{"formula": "amorphous Si₃N₄ with 4.3 NH₂ and 4.3 NH per 100 Å² of surface", "case": "reaction OctSH → C8H17S* + H* (by S-H scission, opening one of the surface's Si-N bonds; OctSH = 1-octanethiol), 2.33 nm² cell, gas at 10 Pa", "xc": "transition-state theory on optB88-vdW//r2SCAN+rVV10", "remark": "r2SCAN+rVV10 missed its lab check on sticking probabilities; its edge-sharing tetrahedra may be unusually reactive; one patch of a glass that a learned potential made; the product can fall back, so it assumes a further step that takes 1 s; the slab has a lower form; with estimated vibrations", "log₁₀ of the net reaction rate per surface site (s⁻¹) at 150 °C, side reactions ignored": -7.6, "log₁₀ of the net reaction rate per surface site (s⁻¹) at 250 °C, side reactions ignored": -9.3, "log₁₀ of the net reaction rate per surface site (s⁻¹) at 350 °C, side reactions ignored": -10.4, "log₁₀ of the net reaction rate per surface site (s⁻¹) at 450 °C, side reactions ignored": -11.3}
{"formula": "a-HfO₂ (6.7 OH/nm²)", "case": "reaction Hf(NEtMe)4 → HfC12H32N4(H)* (in which the surface's O-H bond parts, with what it took from the surface in brackets; Hf(NEtMe)4 = tetrakis(ethylmethylamido)hafnium) at a full inhibitor layer of trimethoxy(propyl)silane (bound by Si(nPr)(OMe)3 + H* → SiC5H13O2* + CH4O; 2.5 per nm²), less one molecule per cell,, 1.19 nm² cell, gas at 10 Pa", "xc": "transition-state theory on r2SCAN+rVV10", "remark": "not checked against measurements; crowded by its periodic images; one patch of a glass that a learned potential made; the product can fall back, so it assumes a further step that takes 1 s; with estimated vibrations", "log₁₀ of the net reaction rate per surface site (s⁻¹) at 150 °C, side reactions ignored": -10.5, "log₁₀ of the net reaction rate per surface site (s⁻¹) at 250 °C, side reactions ignored": -12.4, "log₁₀ of the net reaction rate per surface site (s⁻¹) at 350 °C, side reactions ignored": -13.6}
{"formula": "amorphous SiO₂ slab terminated by 4.1 F per nm²", "case": "reaction F* + aniline → NHPh* + HF, 1.45 nm² cell, gas at 10 Pa", "xc": "transition-state theory on optB88-vdW//r2SCAN+rVV10", "remark": "r2SCAN+rVV10 missed its lab check on sticking probabilities; one patch of a glass that a learned potential made; the slab has a lower form", "log₁₀ of the net reaction rate per surface site (s⁻¹) at 150 °C, side reactions ignored": -8.7, "log₁₀ of the net reaction rate per surface site (s⁻¹) at 250 °C, side reactions ignored": -7.3, "log₁₀ of the net reaction rate per surface site (s⁻¹) at 350 °C, side reactions ignored": -6.3, "log₁₀ of the net reaction rate per surface site (s⁻¹) at 450 °C, side reactions ignored": -5.5}
{"formula": "amorphous Ta2O5 with 4.7 OH per nm²", "case": "reaction O-H* + HfCl4 → O-HfCl3* + HCl at a full inhibitor layer of (dimethylamino)trimethylsilane (bound by SiMe3(NMe2) + H* → SiC3H9* + C2H7N; 3.9 per nm²), 1.27 nm² cell, gas at 10 Pa", "xc": "transition-state theory on r2SCAN+rVV10", "remark": "not checked against measurements; a higher saddle may lie on the way; an unconfirmed saddle; one patch of a glass that a learned potential made; the slab has a lower form; with estimated vibrations", "log₁₀ of the net reaction rate per surface site (s⁻¹) at 150 °C, side reactions ignored": -29.2, "log₁₀ of the net reaction rate per surface site (s⁻¹) at 250 °C, side reactions ignored": -23.7, "log₁₀ of the net reaction rate per surface site (s⁻¹) at 350 °C, side reactions ignored": -20.0}
{"formula": "bare C54-TiSi₂(001) slab", "case": "reaction MoCp2H2 → MoH2(C5H5)* + C5H5* (MoCp2H2 = bis(cyclopentadienyl)dihydridomolybdenum), 1.57 nm² cell, gas at 10 Pa", "xc": "transition-state theory on r2SCAN+rVV10", "remark": "this method missed its lab check on sticking probabilities; a higher saddle may lie on the way; other bonds change too; the adsorbed molecule has a nearly broken bond; the slab has a lower form; with estimated vibrations", "log₁₀ of the net reaction rate per surface site (s⁻¹) at 150 °C, side reactions ignored": -0.5, "log₁₀ of the net reaction rate per surface site (s⁻¹) at 250 °C, side reactions ignored": 2.2, "log₁₀ of the net reaction rate per surface site (s⁻¹) at 350 °C, side reactions ignored": 3.8, "log₁₀ of the net reaction rate per surface site (s⁻¹) at 450 °C, side reactions ignored": 4.1}
{"formula": "clean (0001) facet of Co", "case": "reaction [C5H14NSi]* + Hf(NMe2)4 → NMe2* + [C5H14NSi]Hf(NMe2)3* (Hf(NMe2)4 = tetrakis(dimethylamido)hafnium) at a full inhibitor layer of (dimethylamino)trimethylsilane (bound by SiMe3(NMe2) → SiC5H14N* + ½ H2; 2.0 per nm²), less one molecule per cell,, 1.47 nm² cell, gas at 10 Pa", "xc": "transition-state theory on r2SCAN+rVV10", "remark": "not checked against measurements; a structure isn't fully relaxed; from a constrained structure, not a true saddle; the final products' energy is unknown; with estimated vibrations", "log₁₀ of the net reaction rate per surface site (s⁻¹) at 150 °C, side reactions ignored": -18.2, "log₁₀ of the net reaction rate per surface site (s⁻¹) at 250 °C, side reactions ignored": -15.7, "log₁₀ of the net reaction rate per surface site (s⁻¹) at 350 °C, side reactions ignored": -14.0}
{"formula": "Si(100)-(2×1), with one Cl on each dimer atom", "case": "reaction Cl* + B2H6 → H* + B2H5Cl, 1.18 nm² cell, gas at 10 Pa", "xc": "transition-state theory on optB88-vdW//r2SCAN+rVV10", "remark": "r2SCAN+rVV10 missed its lab check on sticking probabilities", "log₁₀ of the net reaction rate per surface site (s⁻¹) at 150 °C, side reactions ignored": -18.0, "log₁₀ of the net reaction rate per surface site (s⁻¹) at 250 °C, side reactions ignored": -14.3, "log₁₀ of the net reaction rate per surface site (s⁻¹) at 350 °C, side reactions ignored": -11.7, "log₁₀ of the net reaction rate per surface site (s⁻¹) at 450 °C, side reactions ignored": -9.9}
{"formula": "clean (0001) facet of Ru", "case": "reaction [C2H3O2]* + Ru(dmbd)(CO)3 → [C2H3O2]Ru(dmbd)(CO)2* + CO (Ru(dmbd)(CO)3 = tricarbonyl(2,3-dimethylbutadiene)ruthenium) at a full inhibitor layer of acetic acid (bound by AcOH → C2H3O2* + ½ H2; 7.6 per nm²), less one molecule per cell,, 1.57 nm² cell, gas at 10 Pa", "xc": "transition-state theory on r2SCAN+rVV10", "remark": "not checked against measurements; from a constrained structure, not a true saddle; the true top may be higher; with estimated vibrations", "log₁₀ of the net reaction rate per surface site (s⁻¹) at 150 °C, side reactions ignored": -28.2, "log₁₀ of the net reaction rate per surface site (s⁻¹) at 250 °C, side reactions ignored": -23.4, "log₁₀ of the net reaction rate per surface site (s⁻¹) at 350 °C, side reactions ignored": -20.1}
{"formula": "wurtzite CoO(0001) with 5.7 bridging OH per nm² (a model of native cobalt oxide)", "case": "reaction [C6H6N]* + MoCl5 → Cl* + [C6H6N]MoCl4 at a full inhibitor layer of aniline (bound by aniline + OH* → C6H6N* + H2O; 3.6 per nm²), less one molecule per cell,, 1.40 nm² cell, gas at 10 Pa", "xc": "transition-state theory on rev-vdW-DF2//r2SCAN+rVV10", "remark": "not checked against measurements; from a constrained structure, not a true saddle; its electronic state is in doubt; other bonds change too; the reference layer relaxed to a lower form; this method nearly closes the oxide's gap; with estimated vibrations", "log₁₀ of the net reaction rate per surface site (s⁻¹) at 250 °C, side reactions ignored": 4.1}
{"formula": "clean (111) facet of Cu", "case": "reaction HfCl4 → HfCl3* + Cl* at a full inhibitor layer of butyl(dimethylamino)dimethylsilane (bound by SiMe2(nBu)(NMe2) → SiC8H20N* + ½ H2; 1.3 per nm²), 1.48 nm² cell, gas at 10 Pa", "xc": "transition-state theory on r2SCAN+rVV10", "remark": "not checked against measurements; from a constrained structure, not a true saddle; the product can fall back, so it assumes a further step that takes 1 s; the top may be a constrained point on the way into the layer; with estimated vibrations", "log₁₀ of the net reaction rate per surface site (s⁻¹) at 150 °C, side reactions ignored": -1.5, "log₁₀ of the net reaction rate per surface site (s⁻¹) at 250 °C, side reactions ignored": -3.6, "log₁₀ of the net reaction rate per surface site (s⁻¹) at 350 °C, side reactions ignored": -4.9}
{"formula": "hydroxylated m-ZrO₂(1̄11) with 4.5 bridging OH/nm²", "case": "reaction O-H* + Ru(tmm)(CO)3 → O-Ru(CO)3(tmm·H)* (Ru(tmm)(CO)3 = tricarbonyl(trimethylenemethane)ruthenium) at a full inhibitor layer of butanal (bound by butanal + H* → C4H9O*; 3.0 per nm²), 1.33 nm² cell, gas at 10 Pa", "xc": "transition-state theory on optB88-vdW//r2SCAN+rVV10", "remark": "not checked against measurements; from a constrained structure, not a true saddle; the product can fall back, so it assumes a further step that takes 1 s; the true top may be higher; with estimated vibrations", "log₁₀ of the net reaction rate per surface site (s⁻¹) at 150 °C, side reactions ignored": -21.9, "log₁₀ of the net reaction rate per surface site (s⁻¹) at 250 °C, side reactions ignored": -20.3, "log₁₀ of the net reaction rate per surface site (s⁻¹) at 350 °C, side reactions ignored": -19.2}
{"formula": "clean (110) facet of W", "case": "reaction Hf(NO3)4 → HfN4O12* (with its ring open) at a full inhibitor layer of aniline (bound by aniline → C6H6N* + ½ H2; 2.0 per nm²), less one molecule per cell,, 1.48 nm² cell, gas at 10 Pa", "xc": "transition-state theory on r2SCAN+rVV10", "remark": "not checked against measurements; an upper limit; other bonds change too; the adsorbed precursor is ionized, so this holds only at about one per cell; with estimated vibrations", "log₁₀ of the net reaction rate per surface site (s⁻¹) at 150 °C, side reactions ignored": 4.1, "log₁₀ of the net reaction rate per surface site (s⁻¹) at 250 °C, side reactions ignored": 4.0, "log₁₀ of the net reaction rate per surface site (s⁻¹) at 350 °C, side reactions ignored": 4.0}
{"formula": "clean (100) surface of TiN", "case": "reaction [C5H7O2]* + TiCl4 → Cl* + [C5H7O2]TiCl3* at a full inhibitor layer of acetylacetone (enol) (bound by Hacac → C5H7O2* + ½ H2; 3.4 per nm²), less one molecule per cell,, 1.78 nm² cell, gas at 10 Pa", "xc": "transition-state theory on optB88-vdW//r2SCAN+rVV10", "remark": "not checked against measurements; from a constrained structure, not a true saddle; the adsorbed precursor is ionized, so this holds only at about one per cell; the product can fall back, so it assumes a further step that takes 1 s; with estimated vibrations", "log₁₀ of the net reaction rate per surface site (s⁻¹) at 150 °C, side reactions ignored": 0.3, "log₁₀ of the net reaction rate per surface site (s⁻¹) at 250 °C, side reactions ignored": -2.3, "log₁₀ of the net reaction rate per surface site (s⁻¹) at 350 °C, side reactions ignored": -4.0}
{"formula": "clean (110) facet of Mo", "case": "reaction Mo(CO)6 → Mo(CO)5* + CO* at a full inhibitor layer of pivalic acid (bound by tBuCOOH → C5H9O* + O* + ½ H2; 2.6 per nm²), 1.54 nm² cell, gas at 10 Pa", "xc": "transition-state theory on rev-vdW-DF2//r2SCAN+rVV10", "remark": "not checked against measurements; with estimated vibrations", "log₁₀ of the net reaction rate per surface site (s⁻¹) at 150 °C, side reactions ignored": -31.5, "log₁₀ of the net reaction rate per surface site (s⁻¹) at 250 °C, side reactions ignored": -26.2, "log₁₀ of the net reaction rate per surface site (s⁻¹) at 350 °C, side reactions ignored": -22.5}
{"formula": "clean (111) facet of Pt", "case": "reaction [C6H15O3Si]* + Ru(tmm)(CO)3 → [C6H15O3Si]Ru(tmm)(CO)2* + CO (Ru(tmm)(CO)3 = tricarbonyl(trimethylenemethane)ruthenium) at a full inhibitor layer of trimethoxy(propyl)silane (bound by Si(nPr)(OMe)3 → SiC6H15O3* + ½ H2; 1.8 per nm²), 1.67 nm² cell, gas at 10 Pa", "xc": "transition-state theory on optB88-vdW//r2SCAN+rVV10", "remark": "not checked against measurements; an unconfirmed saddle; with estimated vibrations", "log₁₀ of the net reaction rate per surface site (s⁻¹) at 150 °C, side reactions ignored": -14.8, "log₁₀ of the net reaction rate per surface site (s⁻¹) at 250 °C, side reactions ignored": -12.3, "log₁₀ of the net reaction rate per surface site (s⁻¹) at 350 °C, side reactions ignored": -10.6}
{"formula": "clean germanium (100) surface with p(2×2) ordering of buckled dimers", "case": "reaction AsH3 → AsH2* + H*, 1.28 nm² cell, gas at 10 Pa", "xc": "transition-state theory on r2SCAN+rVV10", "remark": "this method missed its lab check on sticking probabilities; a by-product's leaving isn't counted; a lower path may exist; the product can fall back, so it assumes a further step that takes 1 s", "log₁₀ of the net reaction rate per surface site (s⁻¹) at 150 °C, side reactions ignored": 4.5, "log₁₀ of the net reaction rate per surface site (s⁻¹) at 250 °C, side reactions ignored": 3.1, "log₁₀ of the net reaction rate per surface site (s⁻¹) at 350 °C, side reactions ignored": 0.9, "log₁₀ of the net reaction rate per surface site (s⁻¹) at 450 °C, side reactions ignored": -0.8}